Cu7Zn2Ga2 [Imm2]
functional: r2SCAN meta-GGA
density of states within about 0.4 eV of the Fermi level: 0.262 states/eV per atom

Ge<sub>7</sub>C [#6], P substitutional on Ge (site 3 of 7), 1 out of 28
functional: r2SCAN meta-GGA
density of states within about 0.4 eV of the Fermi level: 0.117 states/eV per atom

AlB<sub>2</sub> (aluminum boride) [#191], Ir substitutional on Al, 1 out of 24
functional: WC
density of states within about 0.4 eV of the Fermi level: 0.139 states/eV per atom

Sr<sub>2</sub>ZrAlO<sub>6</sub> (strontium zirconium aluminum oxide) [#225], Mo substitutional on Zr, 1 out of 4
functional: r2SCAN meta-GGA
density of states within about 0.4 eV of the Fermi level: 0.318 states/eV per atom